First-principles data

## Ni₄VO₄(PO₄)F₂ [Cc]
r2SCAN+U results
G-modulus: 52 GPa
elastic modulus: 137 GPa

## Li-Au-Zn compound LiAuZn₂ [Fm-3m]
r2SCAN results
crystallographic density Dx: 9.56 g/cm³
formation energy with respect to competing phases: -34 meV/atom
cohesion energy: 2.37 eV/atom
density of states at the Fermi energy: 0.24 per eV per atom

## SiO(SO3) [P21/c]
r2SCAN+rVV10 results
ΔHf: -1.98 eV/atom

## Ge₂TeI₂ [R-3m]
r2SCAN+rVV10 results
theoretical electronic band gap: 1.28 eV

## yttrium oxyselenide [P-3m1], temperature: 300
HSE06 results
lattice thermal conductivity along the c axis at 300 K (BTE, HSE06): 12.86 W/mK

## CsCuO [Pnma], (301) surface
r2SCAN+U results
surface energy σ: 0.32 J m-2

## Lu₃Mg₂GaTi₂O₁₂ [I4₁/acd]
r2SCAN results
volume: 11.6 Å³ per atom

## BeB₃₈As₃₈Te [P3], temperature: 300
r2SCAN results
4-phonon to total scattering rate ratio for heat-carrying modes (phonon BTE, r2SCAN, 300 K): 20.5 %
phonon mean free path at which the normalized cumulative κL reaches 0.5 (BTE with r2SCAN, T = 300 K): 492.2 nm

## Cu₂HgSiSe₄ [I-42m]
HSE06 results
theoretical direct gap Eg^dir: 0.93 eV

## indium aluminum antimonide In₇AlSb₈ [F-43m]
r2SCAN+rVV10 results
volume: 33.9 Å³ per atom

## Li2MgGa [R-3m], (0001) surface
r2SCAN results
surface energy σ: 0.50 J m-2

## magnesium scandium sulfide thiospinel(210) surface
r2SCAN+rVV10 results
surface energy σ: 0.95 J m-2